Formula; Symmetry; Theory; Result
Ti3NbO8; P2/m; r2SCAN+U; "EFG tensor eigenvalue V_zz for Nb -1.81 ×10²¹ V/m²; η_Q(Nb) 0.82; magnitude of e²qQ/h at the Nb site 14.0 MHz; highest NQR transition frequency for Nb 2.20 MHz"
As3Cd4Na; R-3m; r²SCAN; EFG tensor eigenvalue V_zz for Na 0.01 ×10²¹ V/m²